When a surface Ru atom (bonded to H and 9 Ru, and to Al of the adsorbate; 1.2 Å below the adsorbate-free surface's top heavy atom; one of 2 alike) beside reacted AlH3(NMe3) (split into C3H11AlN (on O and Ru) and H (on Ru)) on Ru(0001), with a quarter layer of O in hcp hollows (2×2) (coverage 0.99 per nm²) is calculated with r2SCAN ΔSCF on r2SCAN+rVV10 geometries (remark: its lab check passed, but had no case like this; other products may be lower), the ruthenium 3d5/2 electron binding energy below the Fermi level after calibration against a single experimental peak is 279.71 eV, the Ru 3d5/2 CLS relative to the substrate component is -0.28 eV, the Ru 3d5/2 BE shift from the substrate line (initial-state part only) is -0.36 eV and the Ru 3d5/2 final-state shift vs. the substrate line is 0.08 eV.
When a surface Ru atom (bonded to 6 Al and 4 Ru, and to S of the adsorbate; 0.2 Å above the adsorbate-free surface's top heavy atom) beside reacted SF6 (split into F3S (on Ru), 2 × F (on Al and Ru) and F (on Al)) on bare RuAl(110) (coverage 1.00 per nm²) is calculated with RPBE ΔSCF on r2SCAN+rVV10 geometries (remark: its lab check passed, but had no case like this; its calibration, in a metal, may not carry over; other products may be lower), the ruthenium 3d5/2 electron binding energy below the Fermi level after calibration against a single experimental peak is 279.49 eV.